First-principles data

[PBEsol] VMo2C2 (R-3m), (11-20) surface, 10.3 Å film: D(E) averaged from about 0.2 eV below to about 0.2 eV above EF = 0.704 states/eV per atom
[r²SCAN] (100) Ni6SeSnTe surface (I4mm), 7.4 Å film: D(E) averaged from about 0.2 eV below to about 0.2 eV above EF = 0.799 states/eV per atom
[r2SCAN+rVV10] (110) intermetallic TiTaNiAu surface (P4mm), 6.7 Å film: D(E) averaged from about 0.2 eV below to about 0.2 eV above EF = 0.795 states/eV per atom
[PBEsol] (110) intermetallic Zr4FeAg surface (P4/mcc), 9.2 Å film: D(E) averaged from about 0.2 eV below to about 0.2 eV above EF = 1.004 states/eV per atom
[r2SCAN-L] intermetallic LaPdZnGa2 (I-4m2): D(E) averaged from about 0.2 eV below to about 0.2 eV above EF = 0.660 states/eV per atom
[PBEsol] (110) intermetallic ScTi2Co3 surface (P4/mmm), 8.4 Å film: D(E) averaged from about 0.2 eV below to about 0.2 eV above EF = 0.723 states/eV per atom, maximum atom-resolved spin moment = 0.000 μ_B
[N12-SX] SbSiTi (P4/nmm): D(E) averaged from about 0.2 eV below to about 0.2 eV above EF = 0.356 states/eV per atom
[HSE06] (100) intermetallic CaPd2Sn surface (Pna21), 3.7 Å film: D(E) averaged from about 0.2 eV below to about 0.2 eV above EF = 0.448 states/eV per atom
[PBEsol] BaPdZn2 (R3m), (11-20) surface, 6.6 Å film: D(E) averaged from about 0.2 eV below to about 0.2 eV above EF = 0.545 states/eV per atom
[N12] (10-10) Ge2Ni3Pd3Si surface (P-62m), 21.5 Å film: D(E) averaged from about 0.2 eV below to about 0.2 eV above EF = 0.326 states/eV per atom
[LDA] (110) B2 AgSc surface, 14.4 Å film: D(E) averaged from about 0.2 eV below to about 0.2 eV above EF = 1.054 states/eV per atom
[LDA] As2F2OSr2Ti2 (I4/mmm): D(E) averaged from about 0.2 eV below to about 0.2 eV above EF = 0.428 states/eV per atom